DFT results

MgCa [Pm-3m], using the CaZn cell parameters by AM05 -> electronic density of states near the Fermi level (within about 0.2 eV) 0.820 states/eV per atom, Fermi velocity averaged over the Fermi surface 5.062 10⁵ m/s, Drude plasma energy ħω_p averaged over directions 5.356 eV, mean ρ0 × λ over crystal directions 10.28 10⁻¹⁶ Ω m²